Pb3GeS4 in Pm, monoclinic / r2SCAN / static dielectric constant ε_0: 34.9
WOs2Al3Ge2 in P4/mmm, (001) surface / r2SCAN / E_surf: 1.66 J m-2
InBaO in Pmmm, orthorhombic / r2SCAN / calculated density: 6.35 g cm⁻³ / energy above the lowest-energy combination of other phases: 68 meV atom⁻¹ / cohesive energy E_c: 4.22 eV per atom / electronic density of states at the Fermi level N(E_F): 0.15 per eV per atom
Na2AgAuO4 in P2/m, temperature: 300 / HSE06 / largest eigenvalue of the κ_l tensor at 300 K (HSE06 + BTE): 30.52 W m⁻¹ K⁻¹ / Tr(κ_L)/3 of the isotope-pure crystal at 300 K from the phonon Boltzmann equation with HSE06: 12.47 W m⁻¹ K⁻¹ / HSE06-BTE ratio of four-phonon to total scattering for heat-conducting modes at T = 300 K: 14.0 % / phonon MFP at 50% of cumulative κ_L at 300 K from the HSE06 Boltzmann transport equation: 26.2 nm / κ_lat (a axis, 300 K, HSE06 BTE): 2.51 W m⁻¹ K⁻¹ / HSE06-BTE κ_l ∥ b at 300 K: 30.52 W m⁻¹ K⁻¹